Calculated properties

crystal & symmetry & system & functional & result & measured \\
\hline
GeVN$_2$ & No. 166 & - & PET-OMat-S (machine-learned potential) & elastic modulus C$_{44}$ 90.11 GPa; isotropic Poisson ratio (VRH) 0.156; longitudinal wave velocity of the polycrystalline aggregate 6.532 km/s; polycrystalline transverse sound velocity 4.171 km/s; elastic-constant Debye temperature T$_D$ 627.1 K & - \\
ordered GaP$_{0.5}$Sb$_{0.5}$ & No. 115 & on the lattice of In2PSb & SevenNet-0 (machine-learned potential) & elastic modulus C$_{44}$ 14.22 GPa; isotropic Poisson ratio (VRH) -0.017; longitudinal wave velocity of the polycrystalline aggregate 2.653 km/s; polycrystalline transverse sound velocity 1.892 km/s; elastic-constant Debye temperature T$_D$ 193.5 K & - \\
copper & - & - & PBEsol & elastic modulus C$_{44}$ 91.68 GPa & C44 = 75.4 GPa (cubic, single crystal, 298 K) \\
Al$_2$B$_3$Sb$_5$ & No. 160 & - & PET-OMat-S (machine-learned potential) & elastic modulus C$_{44}$ 30.22 GPa; isotropic Poisson ratio (VRH) 0.267; calculated Vickers hardness (empirical relation) 5.502 GPa; longitudinal wave velocity of the polycrystalline aggregate 4.754 km/s; polycrystalline transverse sound velocity 2.679 km/s; elastic-constant Debye temperature T$_D$ 313.2 K & - \\